{"formula": "Fe3TiV2(PO4)6", "sg": "P1", "xc": "r2SCAN+U", "nearest neighbours (P–O) [Å]": 1.50, "nearest neighbours (Ti–O) [Å]": 1.87, "nearest neighbours (Fe–O) [Å]": 1.91, "nearest neighbours (V–O) [Å]": 2.06}
{"formula": "Ca₂PtGe₂", "sg": "No. 12", "xc": "r2SCAN", "nearest neighbours (Pt–Ge) [Å]": 2.52, "nearest neighbours (Ge–Ge) [Å]": 2.57, "nearest neighbours (Ca–Ge) [Å]": 3.06}
{"formula": "Sr₂Cu₂Sn", "sg": "No. 71", "xc": "r2SCAN", "nearest neighbours (Cu–Cu) [Å]": 2.54, "nearest neighbours (Cu–Sn) [Å]": 2.82, "nearest neighbours (Sr–Cu) [Å]": 3.22}
{"formula": "Sc₃Ni₂Ga₃", "sg": "No. 189", "xc": "r2SCAN", "nearest neighbours (Ni–Ga) [Å]": 2.64, "nearest neighbours (Sc–Ni) [Å]": 2.64}
{"formula": "Sc₄CoNi₂Cu", "sg": "No. 166", "xc": "r2SCAN", "nearest neighbours (Sc–Ni) [Å]": 2.69, "nearest neighbours (Sc–Co) [Å]": 2.70, "nearest neighbours (Sc–Cu) [Å]": 2.76}
{"formula": "RhPtSn₄", "sg": "No. 123", "xc": "r2SCAN", "nearest neighbours (Rh–Sn) [Å]": 2.75, "nearest neighbours (Pt–Sn) [Å]": 2.79}
{"formula": "C₁₂H₁₆N₆O₆", "sg": "No. 14", "xc": "r2SCAN+rVV10", "nearest neighbours (C–H) [Å]": 1.08, "nearest neighbours (O–N) [Å]": 1.23, "nearest neighbours (C–N) [Å]": 1.32, "nearest neighbours (C–O) [Å]": 1.42}
{"formula": "Sr₃MgRu₂O₉", "sg": "No. 164", "xc": "r2SCAN", "nearest neighbours (Ru–O) [Å]": 1.89, "nearest neighbours (Mg–O) [Å]": 2.03, "nearest neighbours (Sr–O) [Å]": 2.77}
{"formula": "Pd₃AuBi₂Sb₆", "sg": "No. 148", "xc": "r2SCAN", "nearest neighbours (Pd–Sb) [Å]": 2.71, "nearest neighbours (Pd–Bi) [Å]": 2.76, "nearest neighbours (Au–Sb) [Å]": 2.82}
{"formula": "Sc₃NiGa₃Ge₂", "sg": "No. 189", "xc": "r2SCAN", "nearest neighbours (Ni–Ga) [Å]": 2.51, "nearest neighbours (Ga–Ge) [Å]": 2.61, "nearest neighbours (Sc–Ni) [Å]": 2.67}
{"formula": "Se", "sg": "No. 19", "xc": "r2SCAN+rVV10", "nearest neighbours (Se–Se) [Å]": 2.34}
{"formula": "Hf2CuIn", "sg": "I4/mmm", "xc": "r2SCAN", "nearest neighbours (Hf–Cu) [Å]": 2.74, "nearest neighbours (Cu–In) [Å]": 2.76, "nearest neighbours (Hf–In) [Å]": 3.12}